Computed values

orthorhombic (Pca2_1) Hf0.5Zr0.5O2(001) ferroelectric capacitor with Mo(110) electrodes at zero bias, 8 cation planes thick, ordered alloy, bcc Mo strained to fit the film, abrupt single-domain model, polarization counted from cubic fluorite, with Y in place of all the outermost cations and 1/2 O removed for each outermost cation at its top interface, polarized away from the top interface, at the interface that the polarization points toward by r²SCAN+rVV10 (remark: not checked against measurements; the film reconstructed here) => interlayer spacing between the last cation layer of the film and the first electrode layer 2.64 angstrom, intralayer buckling of the electrode's 1st layer 0.31 angstrom, σ_Bader (electrode half next to the interface) 0.72 e/nm², average Bader charge per O atom in the film's outermost O layer -1.26 e, signed distance from the film's outermost cation plane to its outermost oxygen atom (outward positive) 1.08 angstrom
metal-ferroelectric-metal stack of (001)-oriented P4mm PbTiO3 and Rh(001) electrodes at zero bias, 17 cation planes thick, ending in PbO, fcc Rh strained to fit the film, abrupt single-domain model, at the interface that the polarization points away from by r²SCAN+rVV10 (remark: not checked against measurements) => interlayer spacing between the last cation layer of the film and the first electrode layer 2.57 angstrom, intralayer buckling of the electrode's 1st layer 0.23 angstrom, σ_Bader (electrode half next to the interface) 1.40 e/nm², average Bader charge per O atom in the film's outermost O layer -1.08 e, signed distance from the film's outermost cation plane to its outermost oxygen atom (outward positive) 0.51 angstrom
a shorted capacitor of wurtzite Al0.75Sc0.25N (0001) between B-ended ZrB2(0001) electrodes, 8 cation planes thick, ordered alloy with zigzag chains of the rarer cation, AlB2-type ZrB2 strained to fit the film, abrupt single-domain model, at the interface that the polarization points away from by r²SCAN+rVV10 (remark: not checked against measurements) => interlayer spacing between the last cation layer of the film and the first electrode layer 2.31 angstrom, intralayer buckling of the electrode's 1st layer 0.48 angstrom, σ_Bader (electrode half next to the interface) 5.18 e/nm², average Bader charge per N atom in the film's outermost N layer -2.20 e, signed distance from the film's outermost cation plane to its outermost nitrogen atom (outward positive) 0.53 angstrom
slab of Pca2_1 Hf0.5Zr0.5O2(111) in contact on both sides with the V face of short-circuited VN(111) electrodes, 6 cation planes thick, ordered alloy, rock-salt VN strained to fit the film, abrupt single-domain model, polarization counted from cubic fluorite, at the interface that the polarization points toward by r²SCAN+rVV10 (remark: not checked against measurements; the electrode is strained by up to 6.9%; an electrode reconstructed) => interlayer spacing between the last cation layer of the film and the first electrode layer 2.71 angstrom, intralayer buckling of the electrode's 1st layer 0.19 angstrom, σ_Bader (electrode half next to the interface) 3.43 e/nm², average Bader charge per O atom in the film's outermost O layer -1.33 e, signed distance from the film's outermost cation plane to its outermost oxygen atom (outward positive) 1.53 angstrom